- InGaZnO4 (P2/m), complex of a Zn-on-Ga antisite defect and a W substitutional on In, Ga and Zn ordered in rows, charge +1, spin 1/2, on the In site with 6 O at a mean 2.19 Å, about C1 symmetry, nucleus: Ga with 5 O at 1.86 to 2.12 Å, 3.64 Å from the atom with the most spin: HSE06 hybrid DFT (remark: the isotropic part lacks core polarization) smallest-magnitude principal value of the ⁶⁹Ga hyperfine tensor 30.6 MHz, intermediate-magnitude principal value of the ⁶⁹Ga hyperfine tensor 30.6 MHz, principal value of A(⁶⁹Ga) with the greatest magnitude 34.8 MHz
- amorphous indium gallium zinc oxide with an atomic ratio of In:Ga:Zn = 4:1:1, O atom (bonded to 4 In; 2.70 Å from the defect) at an O vacancy (charge 0; the missing O was bonded to 4 In; nearest metals In at 1.8 Å, In at 2.1 Å, In at 2.2 Å, In at 2.8 Å and In at 3.5 Å): r2SCAN meta-GGA (remark: such values missed their lab check; a learned potential made the glass; includes a lasting rearrangement of the glass) ¹⁷O quadrupolar coupling constant C_Q -1.99 MHz, electric field gradient asymmetry parameter 0.85
- surface reaction CH3CH(CH3)OH* → CH3CH(CH3)O* + H* over Mo(110) in the presence of 2.3 adsorbed acac groups per nm², 1.75 nm² cell, acac: acetylacetonate: RPBE//rev-vdW-DF2 (remark: the layer has a lower arrangement that the search missed; the clean surface's cell may differ in width) transition-state energy relative to that on the clean surface, both referenced to the gas phase 0.71 eV
- ordered In0.25Al0.75As (P-43m), Au substitutional on In, ordered phase of the alloy: HSE06 hybrid DFT lower end of the stable charge-state range -2 e
- gallium in place of an ruthenium atom in amorphous Ru72B28, unweighted average over sites: RPBE on r2SCAN geometries (remark: not checked against measurements; a learned potential made the glass; some hops end in hardly any well; only 2 sites gave a value; sites were chosen for an easy hop of the host's atom) Em (hop into adjacent Ru vacancy) 0.47 eV
- amorphous gallium-zinc oxide (2:1 Ga:Zn), O atom (bonded to 2 Ga and 1 Zn at 1.80 to 2.01 Å), defect-free, melt-quenched sample 6: LAK on r2SCAN geometries (remark: such values missed their lab check; a learned potential made the glass) ¹⁷O quadrupolar coupling constant C_Q 5.45 MHz
- HfS2-supported PtSSe layer (Se-Pt-S bottom to top) in AbC BcA registry, bottom-up stacking notation, uppercase anions, strained into a commensurate 1×1 cell: HSE06 on r2SCAN+rVV10 geometries (remark: not checked against measurements) calculated band-gap energy 1.25 eV
- beta-Ga2O3 (C2/m), complex of a Mg substitutional on Ga and a Fe substitutional on Ga, lowest-energy configuration for each charge state: r2SCAN meta-GGA (remark: the supercell may bias an open shell's anisotropy; not checked against measurements) lowest of the three principal elastic dipole components, charge +1, Fermi level pinned to the VBM (positive = lattice dilation) -1.9 eV, P2 (principal elastic dipole components ordered P1 ≤ P2 ≤ P3, positive = expansive), q = +1, EF = E_VBM -1.0 eV, highest elastic dipole principal value for the defect with charge +1, Fermi level at the top of the valence band (expansion positive) -0.9 eV
- wet-etch cleavage of the Ge–O bond of Ge(GeH3)(OH)2–OGeH3 (Ge native-oxide cluster model) by HF(aq), associative attack at 1 molar etchant, with 3 more water molecules included explicitly: ωB97M-V/SMD//B3LYP-D4 (remark: this method missed its lab check) effective activation Gibbs energy at 25 °C (maximum rise above the lowest preceding minimum, reactants included) 54.6 kJ/mol, base-10 logarithm of the per-bond Eyring rate in s⁻¹ at 25 °C and an etchant concentration of 1 mol L⁻¹ 3.2, common logarithm of the per-bond second-order rate constant k2 in L mol⁻¹ s⁻¹ (Eyring theory, 25 °C, infinite dilution) 3.2
- alpha-Al2O3, complex of a missing Al atom and a Zn substitutional on Al, charge -1, spin 3/2, about C1 symmetry, nucleus: O with 3 Al at 1.82 to 2.01 Å and 1 Zn at 2.13 Å, 5.6 Å from the atom with the most spin: HSE06 hybrid DFT (remark: the ground state is unsure) Np↑ − Np↓ in the atom's PAW sphere 0.088 electrons
- diffusion of the pair of substitutional Sb and a vacancy on Si sites in bulk C54 TiSi2: r2SCAN meta-GGA (remark: this method missed its lab check) migration barrier Em 0.89 eV
- bare germanium (001) wafer surface, 2×1 reconstructed, reaction SiHCl3(g) → SiCl3* + H* (dissociative adsorption; SiCl3 goes to the Sn atom and H to the Ge atom) at neighbouring atoms of two dimers in one row (bare Ge and bare Sn), 2.56 nm² supercell: RPBE//r2SCAN+rVV10 (remark: not checked against measurements) adsorption energy before reaction (negative if bound) 0.28 eV, E(product) − E(separated reactants) -0.22 eV